First-principles data

Ba3Ir(CN)3 (space group P-6) was studied in r²SCAN, where its ρ$_{calc}$ equals 5.15 g/cc, its E$_{hull}$ (compound itself excluded from the hull) equals 199 meV atom⁻¹, its atomization energy per atom equals 5.63 eV/atom and its electronic density of states at the Fermi level N(E$_F$) equals 0.33 per eV per atom. Within r²SCAN, Sc2MnCo2Ni (space group C2/m) is found to have a ρ$_{calc}$ of 6.26 g/cc, an E$_{hull}$ (compound itself excluded from the hull) of 8 meV atom⁻¹, an atomization energy per atom of 4.55 eV/atom and an electronic density of states at the Fermi level N(E$_F$) of 0.50 per eV per atom. Within r2SCAN+D4, NH4PCl4 (space group P1) is found to have a ρ$_{calc}$ of 1.71 g/cc and an E$_{hull}$ (compound itself excluded from the hull) of 33 meV atom⁻¹. Within r2SCAN+U, LiNi2AlO4 (space group Cmmm) is found to have a ρ$_{calc}$ of 5.14 g/cc. rhombohedral FeF3 (space group R-3c) was studied in PBE, where its ρ$_{calc}$ equals 3.28 g/cc, its E$_{hull}$ (compound itself excluded from the hull) equals -195 meV atom⁻¹ and its atomization energy per atom equals 4.29 eV/atom. In the lab, FeF3 (R-3c) shows a density of 3.52 g/cm³ (293 K) and a cohesive energy of 4.25 eV per atom (heats of formation). Au3 Bi4 Gd3 (space group I$\bar{4}$3d) was studied in r²SCAN, where its ρ$_{calc}$ equals 12.02 g/cc, its E$_{hull}$ (compound itself excluded from the hull) equals -31 meV atom⁻¹ and its atomization energy per atom equals 3.90 eV/atom. Within r²SCAN, pyrite CuTe$_2$ is found to have a ρ$_{calc}$ of 7.24 g/cc, an E$_{hull}$ (compound itself excluded from the hull) of 48 meV atom⁻¹, an atomization energy per atom of 2.82 eV/atom and an electronic density of states at the Fermi level N(E$_F$) of 0.60 per eV per atom. Ca1 F6 Mn2 (space group C2/c) was studied in r²SCAN, where its ρ$_{calc}$ equals 4.03 g/cc, its E$_{hull}$ (compound itself excluded from the hull) equals 34 meV atom⁻¹ and its atomization energy per atom equals 4.84 eV/atom. Ga1 Ge4 Li3 Zn1 (space group P6$_3$mc) was studied in PBE, where its ρ$_{calc}$ equals 4.57 g/cc, its E$_{hull}$ (compound itself excluded from the hull) equals 21 meV atom⁻¹, its atomization energy per atom equals 2.83 eV/atom and its electronic density of states at the Fermi level N(E$_F$) equals 0.17 per eV per atom. Within r²SCAN, As1 Hf1 Ti1 (space group I4/mmm) is found to have a ρ$_{calc}$ of 9.67 g/cc, an atomization energy per atom of 5.63 eV/atom and an electronic density of states at the Fermi level N(E$_F$) of 0.436 per eV per atom. Within PBE, Tl2TeS2 (space group Pnnm) is found to have a ρ$_{calc}$ of 6.85 g/cc, an E$_{hull}$ (compound itself excluded from the hull) of 29 meV atom⁻¹ and an atomization energy per atom of 2.72 eV/atom. Cl1 H4 N1 (space group P$\bar{4}$3m) was studied in PBE, where its ρ$_{calc}$ equals 1.52 g/cc, its E$_{hull}$ (compound itself excluded from the hull) equals 11 meV atom⁻¹ and its atomization energy per atom equals 3.24 eV/atom. Measurements on Cl1 H4 N1 (sal-ammoniac, Pm-3m) find a density of 1.519 g/cm³. Measurements on Cl1 H4 N1 (solid, Pm-3m) find a cohesive energy of 1779.4 kJ/mol (enthalpy of atomisation at 298.15 K).